Within PBEsol, the (100) surface of FePt4 (I4/m) (9.2 Å film) is found to have a work function of 5.26 eV.